Li4SmY3Te8 (space group R-3m); HSE06 hybrid DFT (remark: 4f levels left out); computed band gap 1.53 eV
GeNiO₆Sb (space group P3̄1c); r2SCAN+U; bulk modulus B0 162 GPa
Sc₂Si₅W₄ (space group Ibam); r2SCAN meta-GGA; Im ε_inter at ħω = 0.5 eV 36; Im ε_inter at ħω = 0.75 eV 26; Im ε_inter at ħω = 1 eV 26; Im ε_inter at ħω = 1.25 eV 22; Im ε_inter at ħω = 1.5 eV 23; Im ε_inter at ħω = 2 eV 22
Au₈Nb (space group I4/mmm); r2SCAN meta-GGA; E_form 0.03 eV atom⁻¹
Au₄Cd₂La (space group I4/mmm); r2SCAN meta-GGA; hyperbolic bandwidth 0.00 eV; mean interband ε″ (800–2500 nm) 32
MoO₂(HPO₄)·H₂O (space group P2₁/m); r2SCAN+rVV10; molybdenum 4d occupation number per atom 3.4; VBM-referenced center of mass of the occupied Mo 4d partial DOS -3.77 eV; hydrogen 1s occupation number per atom 0.3; VBM-referenced center of mass of the occupied H 1s partial DOS -6.81 eV; phosphorus 3p occupation number per atom 1.1; VBM-referenced center of mass of the occupied P 3p partial DOS -5.31 eV
Rb2Mg2BiSb (space group P4mm); r2SCAN+rVV10 shifted to the HSE06 gap; long-wavelength refractive index 2.80; ε∞ 7.85; refractive index n (λ = 589 nm) 3.39; double refraction at long wavelengths 0.113; birefringence at 589 nm 0.058; direct absorption edge (α = 1 μm⁻¹) 1.52 eV
AsBaGeIr₂ (space group I4mm); r2SCAN meta-GGA; V/N 21.7 Å^3/atom
Cs₂NpO₆Sr₂ (space group C2/m); r2SCAN meta-GGA; μ_Np 1.04 μB
O₁₆P₅Sb₂ (space group Pc); r2SCAN meta-GGA; shortest P–O distance 1.46 Å; shortest Sb–O distance 2.06 Å
O₈P₂RbTa (space group P3̄); r2SCAN meta-GGA; in-plane electron effective mass m*ab 1.8 m0
As₃Cl₁₁ (space group Cm); r2SCAN+rVV10; E_form -0.76 eV atom⁻¹
Zr5Fe4Ir (space group P4/mmm); r2SCAN meta-GGA; E_form -0.22 eV atom⁻¹
C13H12BrF3O2 (space group P21); r2SCAN+rVV10; shortest H–O distance 0.98 Å; shortest C–H distance 1.08 Å; shortest C–O distance 1.22 Å; shortest C–F distance 1.33 Å; nearest-neighbour C–C distance 1.34 Å; shortest C–Br distance 1.90 Å
TaRu2Pt (space group P4/mmm); r2SCAN meta-GGA; CIE 1976 lightness 82; a* value -2; color parameter b* -3; C* 3
Y3NiSi3 (space group C2/m); r2SCAN meta-GGA; electronic density of states at the Fermi level N(EF) 0.58 per eV per atom
La2Cu2O5 (space group P42/m); r2SCAN+U; Curie–Weiss temperature -107 K
ClCu₆O₈Y (space group Fm3̄m); HSE06 hybrid DFT; computed band gap 0.00 eV
GeS₆Sn₄ (space group Cc); r2SCAN + spin-orbit coupling; spin splitting of the valence band 0.00 meV; valence-band linear Rashba/Dresselhaus spin-splitting coefficient 0.06 eV Å; spin-splitting energy ΔE (CB) 47 meV
In₃IrLa₃Sn₂ (space group P6̄2m); r2SCAN meta-GGA; elastic tensor component C11 114 GPa; elastic tensor component C12 41.4 GPa; elastic tensor component C13 46.5 GPa; elastic tensor component C33 130 GPa; elastic tensor component C44 56.6 GPa
ordered NbW₁.₅Mo₁.₅ (space group Immm); r2SCAN meta-GGA; modulus of rigidity 117 GPa; E 306 GPa; Poisson's coefficient ν 0.31; ρ 13.1 g cm⁻³; bulk modulus of elasticity 263 GPa; universal elastic anisotropy (AU) 0.22
Al₂GeLa₅ (space group I4/mcm); r2SCAN meta-GGA; modulus of rigidity 23.7 GPa; E 60.8 GPa; Poisson's coefficient ν 0.28; ρ 5.69 g cm⁻³; bulk modulus of elasticity 45.8 GPa; universal elastic anisotropy (AU) 0.61
Pt₃WZn₂ (space group P4/mmm); r2SCAN meta-GGA; modulus of rigidity 92.8 GPa; E 244 GPa; Poisson's coefficient ν 0.32; ρ 17.1 g cm⁻³; bulk modulus of elasticity 221 GPa; universal elastic anisotropy (AU) 0.57
Nb₂Pd₈Pt (space group C2/m); r2SCAN meta-GGA; electronic density of states at the Fermi level N(EF) 0.64 per eV per atom